{"compound": "orthorhombic MgZn2S3", "space_group": "Cmc21, No. 36", "method": "r2SCAN+rVV10", "volume [Å³ per atom]": 20.4}
{"compound": "orthorhombic Ni2Se", "space_group": "Cmcm, No. 63", "method": "r2SCAN+rVV10", "volume [Å³ per atom]": 15.3}
{"compound": "tetragonal VNi2Pt", "space_group": "I4/mmm, No. 139", "method": "r2SCAN meta-GGA", "volume [Å³ per atom]": 12.2}
{"compound": "rhombohedral CsMo6Te7", "space_group": "R-3, No. 148", "method": "r2SCAN+rVV10", "volume [Å³ per atom]": 27.9}
{"compound": "tetragonal ThFe4Al8", "space_group": "I4/mmm, No. 139", "method": "r2SCAN meta-GGA", "volume [Å³ per atom]": 15.1}
{"compound": "Li2MgGeTe4", "space_group": "I-4", "method": "r2SCAN meta-GGA", "volume [Å³ per atom]": 31.5}
{"compound": "orthorhombic YRhSi", "space_group": "Pnma, No. 62", "method": "r2SCAN meta-GGA", "volume [Å³ per atom]": 18.0}
{"compound": "rhombohedral Mg2MnWO6", "space_group": "R3, No. 146", "method": "r2SCAN+U+rVV10", "volume [Å³ per atom]": 10.8}